Q: What does scalar-relativistic Hartree-Fock give for an isolated system of one neutral oxygen atom and one neutral silicon atom (lowest electronic state found, head-on collision, by centre-of-mass energy) (remark: not checked against measurements)?
A: The r_min at 1 eV is 1.180 Å, the r_min at 3 eV is 1.147 Å, the r_min at 10 eV is 1.064 Å, the r_min at 30 eV is 0.937 Å, the r_min at 100 eV is 0.734 Å and the r_min at 300 eV is 0.500 Å.

Q: What does r2SCAN+rVV10 give for Si2Cl6 adsorbed on bare copper(111) (0.88 nm² cell) (remark: a lower, reacted state exists)?
A: The nearest-neighbor distance from the molecule's Cl to surface Cu is 3.20 Å and the net Bader charge of the adsorbed molecule is -0.06 e.

Task: estimate the ωB97M-V without VV10//ωB97X-D3(BJ) result for gaseous IrCp(CO)(py) (name: carbonyl(cyclopentadienyl)(pyridine)iridium).
Answer: dipole moment μ 5.53 D

Task: estimate the B2GP-PLYP-D3(BJ)//ωB97X-D3(BJ) result for the gas-phase dissociative ionization e⁻ + BBr3(py) → BBr2(py)⁺ + Br + 2 e⁻ (py: pyridine) (remark: not checked against measurements).
Answer: minimum energy thermochemically required for the reaction at 0 K 8.99 eV

Task: estimate the r2SCAN+rVV10 result for the ligand transfer F* + SiCl4 → Cl* + SiFCl3, which hands Cl to a top Sn atom (originally bonded to 6 F) on SnF4 (001) (1.65 nm² cell).
Answer: transition-state Bader charge of the reacting Sn atom 2.78 e, transition-state Bader charge of the reacting F atom -0.80 e, transition-state Bader charge of the reacting Si atom 3.03 e and transition-state Bader charge of the reacting Cl atom -0.59 e

Q: What does DFT-HSE06 give for Cl adsorbed on free-standing monolayer 1T-SnSe2 (remark: such sites, shapes and spins missed their lab check)?
A: The vertical distance of Cl above the outermost atomic plane, charge 0 is 2.01 Å, the Bader charge of Cl for the defect in charge state 0 is -0.38 e, the total spin magnetization for charge state -1 is 0.0 μB, the dNN(Cl–Sn), q = -1 is 2.37 Å, the vertical distance of Cl above the outermost atomic plane, charge -1 is 2.91 Å and the Bader charge of Cl for the defect in charge state -1 is -0.61 e.

Q: What does optB86b-vdW give for an antiparallel bilayer of CdI2-type CaCl2 on InSe in AbbA CbA stacking (sites lettered from the bottom, anions in capitals, strained to a common lattice) (remark: not checked against measurements)?
A: The ΔV (top vacuum − bottom vacuum) is 130.0 mV, the interlayer shear mode (SM) frequency for rigid layers is 17.5 1/cm and the LB mode frequency (rigid-layer approximation) is 31.6 1/cm.

Q: What does rev-vdW-DF2 give for SiH3SiH2* on Si-terminated HfSi(210) (cell axes b < c < a) (remark: this method missed its lab check)?
A: The reaction energy of formation from gaseous SiH4 and gaseous H2 is -1.87 eV.

Task: estimate the optB88-vdW//r2SCAN+rVV10 result for the reaction O-H* + TiCl4 → O-TiCl3* + HCl at a full inhibitor layer of acetic acid (bound by AcOH + OH* → C2H3O2* + H2O; 3.4 per nm²), less one molecule per cell, on amorphous SiO2 with 4.1 OH/nm² (1.45 nm² cell) (remark: not checked against measurements; one patch of a glass that a learned potential made; the slab has a lower form).
Answer: apparent barrier (transition state vs. separated reactants) 0.01 eV, barrier height measured from the adsorbed state 0.85 eV, reaction energy from the separated reactants to the adsorbed products -0.65 eV and reaction energy from the separated reactants to the separated products -0.22 eV

Q: What does DFT-r2SCAN give for Tc on Hf's site in monoclinic HfO2 (P21/c) (net spin 1 μB at charge -2 and 0 μB at charge -3) (remark: one charge is never the lowest (negative U); a lower electronic state was found; the carrier changes its orbital on the way; one vibration describes it poorly; such barriers missed their lab check, and real ones can be far lower)?
A: The classical electron trapping barrier from configuration-coordinate potential energy curves, defect charge -2 before capture is 0.35 eV and the Marcus-theory energy barrier to electron capture, initial charge -2 is 0.21 eV.

Task: estimate the rev-vdW-DF2//r2SCAN+rVV10 result for the reaction Ni* + 2 F* → Ni vacancy + NiF2(g) at a top Ni atom (originally bonded to 5 F) on NiF2 (110) (1.20 nm² cell) (remark: not checked against measurements; its electronic state is in doubt).
Answer: etch product desorption energy 4.07 eV

Task: estimate the transition-state theory on r2SCAN+rVV10 result for tricarbonyl(2,3-dimethylbutadiene)ruthenium adsorbed on a full inhibitor layer of acetylacetone (enol) (bound by Hacac → C5H7O2* + ½ H2; 2.5 per nm²), less one molecule per cell, on bare Ru(0001) (1.57 nm² cell) (remark: not checked against measurements; it binds more strongly between the inhibitors; the inhibitors move aside, over an unknown barrier; with estimated vibrations).
Answer: Arrhenius desorption activation energy of the intact molecule at 250 °C 1.00 eV, log10(A_des / s⁻¹) for molecular desorption at 250 °C 19.8, 150 °C rate constant for desorption as the intact molecule, as log10(k/s⁻¹) 7.9, 250 °C rate constant for desorption as the intact molecule, as log10(k/s⁻¹) 10.2 and 350 °C rate constant for desorption as the intact molecule, as log10(k/s⁻¹) 11.7

Q: What does HSE06 on r2SCAN geometries give for an O atom (bonded to 1 In and 3 Zn; 2.60 Å from the defect) at an O vacancy holding one H (charge +1; as H on metal; the missing O was bonded to 1 In and 3 Zn; nearest metals Zn at 1.9 Å, In at 2.1 Å, Zn at 2.3 Å, Zn at 2.8 Å and Zn at 3.2 Å) in amorphous In-Zn-O with In:Zn = 1:3 (remark: such values missed their lab check; a learned potential made the glass; the sign means little, as η is near 1)?
A: The C_Q(¹⁷O) is -1.96 MHz.

Q: What does transition-state theory on optB88-vdW//r2SCAN+rVV10 give for the reaction [C2H3O2]* + MoO2Cl2 → Cl* + [C2H3O2]MoO2Cl* at a full inhibitor layer of acetic acid (bound by AcOH + OH* → C2H3O2* + H2O; 5.7 per nm²) on wurtzite CoO(0001) with 5.7 bridging OH per nm² (a model of cobalt's native oxide) (1.40 nm² cell, gas at 10 Pa) (remark: not checked against measurements; from a constrained structure, not a true saddle; in the adsorbed product the ligand only bridges to the surface; this method nearly closes the oxide's gap; with estimated vibrations)?
A: The log10(k_rev/s⁻¹) at 400 °C is 10.3.

Q: What does r2SCAN+rVV10//rev-vdW-DF2 give for RhH (rhodium monohydride) (Fm-3m, #225) (remark: not checked against measurements)?
A: The enthalpy of formation is 0.04 eV per atom.

Task: estimate the rev-vdW-DF2//r2SCAN+rVV10 result for CF4 adsorbed on chlorinated rutile TiO2(110), with 2.6 terminal Cl and 2.6 bridging Cl per nm² (coverage 0.87 per nm², intact) (remark: not checked against measurements; depends on the slab's thickness).
Answer: E_ads (negative for stable adsorption) -0.32 eV